Simulation summary

Crystal, Space group, System, Functional, Remark, Result
hydroxylated (-111) face of monoclinic-phase HfO2 with singly coordinated OH at 2.3 nm⁻² and bridging OH at 2.3 nm⁻², -, "band of the O-H stretch of OH bonded to two Hf (one mode per cell) at the reacting site after the step OH* + EtSH → SEt* + H2O, supercell cross-section 1.3 nm²", PBEsol, not checked against measurements; the product may have lower forms, IR intensity per cell from the dynamic dipole normal to the surface 9.4 km/mol
rutile germanium(IV) oxide, "P4_2/mnm, tetragonal", "Ge-site Al (Al_Ge), charge 0, spin 1/2, about Cs symmetry, nucleus: O with 2 Ge at 1.85 to 1.87 Å and 1 Al at 1.91 Å, 2.66 Å from the atom with the most spin, mean of 2 alike", DD-PBE0 on HSE06 geometries, -, Fermi contact hyperfine coupling a_iso of ¹⁷O -5.95 MHz; anisotropic part b of the ¹⁷O hyperfine interaction (A∥ = a_iso + 2b) -6.55 MHz; C_Q(¹⁷O) 6.71 MHz; Voronoi atomic spin population ρ 0.035 electrons
non-crystalline Ta2O5 with 4.7 surface OH groups per square nanometer, -, "reaction C5H7O2* + H2 → Hacac + H* at a full inhibitor layer of acetylacetone (enol) (bound by Hacac + OH* → C5H7O2* + H2O; 3.1 per nm²), simulation cell cross-section 1.27 nm²", optB88-vdW//r2SCAN+rVV10, r2SCAN+rVV10 missed its lab check on layers' densities and losses; one patch of a glass that a learned potential made; the slab has a lower form, "activation energy E_a referenced to the adsorbed state 1.27 eV; transition-state energy referenced to the reactants at infinite separation 1.14 eV; ΔE, separated reactants → adsorbed products 1.15 eV; ΔE_r for non-interacting reactants going to non-interacting products 2.34 eV; energy of desorption of the volatile product 1.19 eV"
BBB on Al/Ir-terminated IrAl(110), -, -, rev-vdW-DF2, -, Bader net charge Q_ads -0.64 e; adsorption-induced work function shift Δφ for a surface area of 1.02 nm² per adsorbate -0.04 eV; ω_max of the adsorbate (harmonic) 1117 1/cm
Si(110) surface with all other sites capped by H, -, "band of the Si-H stretch of SiH bonded to three Si (one mode per cell) at the reacting site after the step NH3(g) → NH2* + H* (at two bonded surface atoms (bare Si and bare Si)), supercell cross-section 1.3 nm²", rev-vdW-DF2, not checked against measurements; the product may have lower forms, IR intensity per cell from the dynamic dipole normal to the surface 8.8 km/mol
interstitial O in a-InGaZnO4 at a reduced density of 5.24 g/cm³, -, "at a site where it rests at charge 0 as a peroxide ion, with O bonded to Ga at 1.99 Å, In at 2.21 Å, and O bonded to Zn at 2.07 Å, In at 2.25 Å, Zn at 2.29 Å, Fermi level at the conduction band minimum, against ½O2", HSE06, "a learned potential made the glass; not checked against measurements, and a related check on crystals missed; one site in one model; includes a lasting rearrangement of the glass", formation energy in charge state -2 -1.44 eV
gaseous MgMe(NH2), -, name: amido(methyl)magnesium, CCSD(T)//ωB97X-D3(BJ), not checked against measurements, vertical ionization potential 8.71 eV; ionization energy (adiabatic) 8.43 eV
a-In-Zn-O (cation ratio In:Zn = 1:5), -, "Zn atom (bonded to 5 O; 3.76 Å from the defect) at an O vacancy (charge +2; the missing O was bonded to 4 Zn; nearest metals Zn at 1.9 Å, Zn at 2.0 Å, Zn at 2.1 Å, Zn at 2.5 Å and Zn at 2.9 Å)", LAK on r2SCAN geometries, such values missed their lab check; a learned potential made the glass, ⁶⁷Zn quadrupolar coupling constant C_Q 13.5 MHz